DFT results

Crystal	Symmetry	System	Functional	Remark	Result
bare TiN(100) versus amorphous Si3N4 with 4.3 NH2 and 4.3 NH per nm²	-	initial uptake of SiH3(NSi2H6) with no inhibitor, precursor at 10 Pa	transition-state theory on optB88-vdW//r2SCAN+rVV10 (no better than guessing on published processes)	r2SCAN+rVV10 missed its lab check on sticking probabilities; first steps on ideal surfaces, not a film's selectivity; one patch of a glass that a learned potential made; the slab has a lower form; this approach missed its lab check on selectivity; uptake on Si3N4 may be too low; uptake on TiN(100) may be too high	log₁₀(r(TiN(100))/r(Si<sub>3</sub>N<sub>4</sub>)), T = 150 °C 8.1
W(110)/a-SiO<sub>2</sub>/W(110) MIM structure with 1.8 added oxygen atoms per nm²	-	W atom (bonded to 2 Si at 2.48 to 2.52 Å and 10 W at 2.67 to 3.15 Å; in the electrode's outer plane) in a stack	r2SCAN ΔSCF	atoms' shifts narrowly missed their lab check; one small model of the interface; the stack has a lower, rebuilt form	binding energy of the tungsten 4f7/2 core level from the Fermi energy, calibrated using one experimental line 30.55 eV; W 4f core-level shift relative to the mean binding energy inside the electrode -0.55 eV
amorphous SiO<sub>2</sub> with one added Bi atom	-	charge q = -1, E<sub>F</sub> − E<sub>VBM</sub> = E<sub>g</sub>/2, mean of the per-cell minimum-energy sites	PBEsol on r2SCAN geometries	not checked against measurements; a learned potential made the glass	heat of solution relative to bulk Bi 4.74 eV; solution energy referenced to the isolated Bi atom 1.84 eV
acac(ads) + CH<sub>3</sub>CH<sub>2</sub>OH(ads) → Hacac(ads) + CH<sub>3</sub>CH<sub>2</sub>O(ads) on Ni(111)	-	Hacac: acetylacetone (enol), acac: acetylacetonate	optB88-vdW//rev-vdW-DF2	not checked against measurements	energy change of the surface reaction, each species adsorbed on its own -0.16 eV
bare Ru(0001) surface	-	reaction [C6H5N]H* + Hf(NEtMe)4 → [C6H5N]Hf(NEtMe)3* + HNEtMe (Hf(NEtMe)4 = tetrakis(ethylmethylamido)hafnium) at a full inhibitor layer of aniline (bound by aniline → C6H6N* + ½ H2; 1.9 per nm²), 10 Pa gas pressure, 1.57 nm² cell	transition-state theory on optB88-vdW//r2SCAN+rVV10	not checked against measurements; with estimated vibrations	Arrhenius parameter E<sub>a</sub> for the rate constant from the adsorbed state at 250 °C 0.49 eV; log10 of the first-order rate constant for reaction of the adsorbed species, in s⁻¹, at 250 °C 5.0; log10 of the back-reaction rate constant in s⁻¹ at 250 °C 3.4; Arrhenius activation energy for product desorption into the gas phase at 250 °C 0.89 eV; log10 k in s⁻¹ for the product desorption step at 250 °C 7.6; log10 of the reaction probability per impingement at T = 250 °C -3.3
Sc<sub>2</sub>RuIn	P4/mmm, #123	-	r2SCAN + Boltzmann transport	this method missed its lab check	a-axis phonon-limited resistivity at 295 K 18.0 μΩ·cm; phonon-limited electrical resistivity along c at 295 K 8.85 μΩ·cm; direction-averaged phonon-limited resistivity at 295 K 13.4 μΩ·cm
Ga-substituted wurtzite Al<sub>0.67</sub>Sc<sub>0.33</sub>N (8.33% cation-site substitution)	-	(0001)-oriented film at +2% epitaxial strain, biaxial, one Al<sub>28</sub>Sc<sub>16</sub>Ga<sub>4</sub>N<sub>48</sub> special quasirandom structure, uniform switching through the hexagonal layered (h-BN-type) phase	r2SCAN+rVV10	-	transition-state volume per cation 21.30 Å³; c/a ratio at the saddle point 1.330; theoretical E<sub>gap</sub> (at the transition state) 1.87 eV
gaseous GeHBr3⁺	-	doublet, cation of: tribromogermane	ωB97X-D3(BJ)	-	lowest integrated spin density on a single Br atom (Hirshfeld partitioning) -0.01; maximum Hirshfeld N<sub>α</sub> − N<sub>β</sub> on one Br atom 0.50
polar tetragonal (P4mm) BaTiO<sub>3</sub>(001) slab between the (001) faces of two short-circuited platinum electrodes	-	13 cation planes thick, ending in TiO2, fcc Pt strained to fit the film, abrupt single-domain model, planes counted from the interface that the polarization points away from	r2SCAN+rVV10	not checked against measurements	layer-averaged cation Bader charge (cation layer 1) 2.17 e; layer-averaged cation Bader charge (cation layer 2) 1.57 e; layer-averaged cation Bader charge (cation layer 3) 2.30 e; layer-averaged cation Bader charge (cation layer 4) 1.56 e; layer-averaged cation Bader charge (cation layer 5) 2.30 e; layer-averaged cation Bader charge (cation layer 6) 1.56 e
aqueous cleavage of the B-O bond of [BF3-OH]⁻ by HF with H3O⁺	-	direct mechanism with no adduct intermediate, 3 additional explicit waters, preformed etchant complex at 1 mol/L	PBE0-D3(BJ)/SMD//B3LYP-D4	this method missed its lab check	largest free energy barrier at 25 °C measured from the reactants or any preceding minimum 89.2 kJ/mol; log10 k (Eyring, per bond, k in s⁻¹, 25 °C, 1 M preassociated etchant) -2.8
aqueous [Cu(C4H13N3)(H2O)2]²⁺	-	square pyramidal, doublet, ligand bound by 3 amine N; ligand, in any protonation state: diethylenetriamine	ωB97M-V/SMD//B3LYP-D4 with no outer waters	-	Cu charge in Knizia's intrinsic atomic orbital scheme 1.32 e; intrinsic atomic orbital charge on the diethylenetriamine ligand 0.54 e; IAO group charge averaged over the water ligands 0.07 e; IAO partial charge of the most positively charged hydrogen atom 0.438 e; Cu atomic spin density 0.67
reaction CH<sub>2</sub>SiH<sub>3</sub>(g) + e⁻ → SiH<sub>3</sub>(g) + CH<sub>2</sub>⁺(g) + 2e⁻	-	parent molecule: silylmethyl radical	PBE0-D3(BJ)//ωB97X-D3(BJ)	not checked against measurements	thermodynamic threshold (T = 0 K) 14.56 eV